Calculated properties

r²SCAN gives a Ga atom (neighbours O at 1.85, 1.89, 1.95 and 2.32 Å; nearest metal Ga at 2.89 Å; 2.04 Å from the defect) with the most spin in its sphere at an O vacancy holding one H (charge 0; as H on metal; the missing O was bonded to 3 Ga; nearest metals Ga at 1.6 Å, Ga at 2.0 Å, Ga at 2.1 Å, Ga at 3.3 Å and Ga at 3.4 Å) in Ga₂O₃ in the amorphous phase (remark: a learned potential made the glass; this form is never the stable one in HSE06) a s contribution to the local spin moment in the PAW sphere of 0.092 electrons, a spin-up minus spin-down p occupancy of the atom's PAW sphere of 0.082 electrons and a spin-up minus spin-down d occupation in the atom's PAW sphere of 0.013 electrons.
LAK on r2SCAN geometries gives an In atom (neighbours O at 2.01, 2.06, 2.06 and 2.15 Å; nearest metal Zn at 3.00 Å; 5.1 Å from the defect) at an O vacancy (charge +1; the missing O was bonded to 2 Ga and 2 Zn; nearest metals Ga at 1.7 Å, Ga at 1.9 Å, Zn at 2.5 Å, Zn at 3.3 Å and Zn at 3.7 Å) in amorphous InGaZnO₄ with a low mass density of 5.24 g cm⁻³ (remark: a learned potential made the glass; this form is never the stable one in HSE06) a s contribution to the local spin moment in the PAW sphere of 0.005 electrons, a spin-up minus spin-down p occupancy of the atom's PAW sphere of 0.005 electrons and a spin-up minus spin-down d occupation in the atom's PAW sphere of 0.001 electrons.
LAK on r2SCAN geometries predicts that an O atom (neighbours Ga at 1.82 Å (which has 3 O), In at 2.14 Å (5 O), In at 2.20 Å (5 O), Ga at 2.34 Å (5 O); 3.16 Å from the defect) at an O vacancy (charge +1; the missing O was bonded to 1 In and 2 Ga; nearest metals Ga at 1.7 Å, In at 1.9 Å, Ga at 2.3 Å, Ga at 3.2 Å and Ga at 3.4 Å) in amorphous In-Ga oxide (In:Ga = 1:5) (remark: a learned potential made the glass; this form is never the stable one in HSE06) has a s contribution to the local spin moment in the PAW sphere of 0.004 electrons and a spin-up minus spin-down p occupancy of the atom's PAW sphere of 0.061 electrons.
r²SCAN predicts that an In atom (neighbours O at 2.08, 2.13, 2.21, 2.21 and 2.27 Å; nearest metal Zn at 3.30 Å; 5.21 Å from the defect) at an O vacancy holding two H (charge +1; as H2; the missing O was bonded to 2 In, 1 Ga and 1 Zn; nearest metals Ga at 2.0 Å, Zn at 2.6 Å, In at 2.8 Å, In at 3.1 Å and In at 3.6 Å) in amorphous oxide with a metal composition of In:Ga:Zn = 3:2:1 (remark: a learned potential made the glass; it may ionize in a larger cell; this form is never the stable one in HSE06) has a s contribution to the local spin moment in the PAW sphere of 0.015 electrons, a spin-up minus spin-down p occupancy of the atom's PAW sphere of 0.006 electrons and a spin-up minus spin-down d occupation in the atom's PAW sphere of 0.001 electrons.
LAK on r2SCAN geometries predicts that a Zn atom (neighbours O at 1.96, 1.99, 2.04 and 2.11 Å; nearest metal Ga at 2.96 Å; 4.58 Å from the defect) at an O vacancy (charge +1; the missing O was bonded to 1 In and 2 Ga; nearest metals Ga at 1.8 Å, Ga at 2.3 Å, In at 3.3 Å, In at 3.3 Å and Ga at 3.5 Å) in amorphous oxide with a metal composition of In:Ga:Zn = 1:2:1 (remark: a learned potential made the glass; this form is never the stable one in HSE06) has a s contribution to the local spin moment in the PAW sphere of 0.002 electrons, a spin-up minus spin-down p occupancy of the atom's PAW sphere of 0.000 electrons and a spin-up minus spin-down d occupation in the atom's PAW sphere of 0.001 electrons.
HSE06 on r2SCAN geometries gives a Ga atom (neighbours O at 1.80, 1.83, 1.91 and 1.96 Å; nearest metal Zn at 2.83 Å; 3.11 Å from the defect) at an O vacancy (charge +1; the missing O was bonded to 1 Ga and 3 Zn; nearest metals Zn at 1.6 Å, Zn at 1.7 Å, Zn at 2.4 Å, Ga at 3.1 Å and Ga at 3.3 Å) in amorphous oxide of Ga and Zn in the atomic ratio 1:1 (remark: a learned potential made the glass; this form is never the stable one in HSE06) a s contribution to the local spin moment in the PAW sphere of 0.002 electrons, a spin-up minus spin-down p occupancy of the atom's PAW sphere of 0.000 electrons and a spin-up minus spin-down d occupation in the atom's PAW sphere of 0.000 electrons.
HSE06 on r2SCAN geometries predicts that a Ga atom (neighbours O at 1.80, 1.83, 1.84 and 1.90 Å; nearest metal Zn at 2.77 Å; 3.07 Å from the defect) at an O vacancy (charge +1; the missing O was bonded to 1 Ga and 3 Zn; nearest metals Zn at 2.1 Å, Zn at 2.2 Å, Zn at 2.5 Å, Ga at 2.5 Å and Ga at 3.1 Å) in amorphous oxide with a metal composition of In:Ga:Zn = 1:3:6 (remark: a learned potential made the glass; this form is never the stable one in HSE06) has a s contribution to the local spin moment in the PAW sphere of 0.002 electrons, a spin-up minus spin-down p occupancy of the atom's PAW sphere of 0.005 electrons and a spin-up minus spin-down d occupation in the atom's PAW sphere of 0.003 electrons.
LAK on r2SCAN geometries predicts that an In atom (neighbours O at 2.11, 2.16, 2.20, 2.25, 2.25 and 2.26 Å; nearest metal Zn at 3.03 Å; 4.66 Å from the defect) at an O vacancy (charge +1; the missing O was bonded to 1 In, 1 Ga and 2 Zn; nearest metals Ga at 1.7 Å, Zn at 2.2 Å, In at 2.4 Å, Zn at 2.9 Å and Ga at 3.2 Å) in amorphous oxide with a metal composition of In:Ga:Zn = 1:1:2 (remark: a learned potential made the glass; this form is never the stable one in HSE06) has a s contribution to the local spin moment in the PAW sphere of 0.001 electrons, a spin-up minus spin-down p occupancy of the atom's PAW sphere of 0.002 electrons and a spin-up minus spin-down d occupation in the atom's PAW sphere of 0.001 electrons.
HSE06 on r2SCAN geometries predicts that an O atom (neighbours Ga at 1.83 Å (which has 4 O), Ga at 1.88 Å (3 O), Zn at 2.09 Å (4 O); 2.89 Å from the defect) at an O vacancy (charge +1; the missing O was bonded to 3 Ga; nearest metals Ga at 1.6 Å, Ga at 2.3 Å, Ga at 2.5 Å, Ga at 2.9 Å and Ga at 3.3 Å) in amorphous oxide of Ga and Zn in the atomic ratio 5:1 (remark: a learned potential made the glass; it may ionize in a larger cell; this form is never the stable one in HSE06) has a s contribution to the local spin moment in the PAW sphere of 0.008 electrons and a spin-up minus spin-down p occupancy of the atom's PAW sphere of 0.052 electrons.
r²SCAN predicts that an O atom (neighbours Zn at 1.98 Å (which has 3 O), Zn at 2.01 Å (4 O), In at 2.11 Å (4 O), Zn at 2.14 Å (5 O); 2.71 Å from the defect) at an O vacancy (charge +1; the missing O was bonded to 1 In and 4 Zn; nearest metals Zn at 2.0 Å, Zn at 2.0 Å, Zn at 2.0 Å, In at 2.5 Å and Zn at 2.7 Å) in amorphous In-Zn oxide (In:Zn = 1:5) (remark: a learned potential made the glass; it may ionize in a larger cell; this form is never the stable one in HSE06) has a s contribution to the local spin moment in the PAW sphere of 0.002 electrons and a spin-up minus spin-down p occupancy of the atom's PAW sphere of 0.034 electrons.
r²SCAN gives an In atom (neighbours O at 2.03, 2.08, 2.08 and 2.08 Å; nearest metal Zn at 3.02 Å; 2.51 Å from the defect) at an O vacancy holding one H (charge 0; as H on metal; the missing O was bonded to 3 In and 1 Ga; nearest metals In at 1.8 Å, In at 1.9 Å, In at 2.5 Å, In at 3.3 Å and In at 3.4 Å) in amorphous oxide with a metal composition of In:Ga:Zn = 4:1:1 (remark: a learned potential made the glass; it may ionize in a larger cell; this form is never the stable one in HSE06) a s contribution to the local spin moment in the PAW sphere of 0.002 electrons, a spin-up minus spin-down p occupancy of the atom's PAW sphere of -0.001 electrons and a spin-up minus spin-down d occupation in the atom's PAW sphere of 0.000 electrons.
HSE06 on r2SCAN geometries gives an H atom (neighbours Zn at 1.70 Å (which has 4 O), In at 1.96 Å (4 O); nearest O at 2.17 and 2.39 Å) at interstitial H (charge 0; as H on metal; nearest metals Zn at 1.7 Å, In at 2.0 Å, Zn at 2.3 Å, In at 2.8 Å and In at 2.9 Å) in amorphous oxide of In and Zn in the atomic ratio 1:2 (remark: a learned potential made the glass; the structure isn't a minimum in HSE06; this form is never the stable one in HSE06) a s contribution to the local spin moment in the PAW sphere of 0.179 electrons.